DFT results

Task: estimate the HSE06 hybrid DFT result for a-InGaZnO₄ (cooled at 270 K/ps) with interstitial O (site stable as a peroxide at charge 0, O coordinated by Ga (1.98 Å) and Ga (2.12 Å), its partner O by In (2.09 Å) and In (2.22 Å)) (remark: a learned potential made the glass; not checked against measurements, and a related check on crystals missed; a single hole may be bound too weakly; one site in one model; includes a lasting rearrangement of the glass; a lower form of another sort isn't counted).
Answer: (2-/-) double acceptor level below the conduction band 1.91 eV and (2-/-) double acceptor level above the valence band 0.42 eV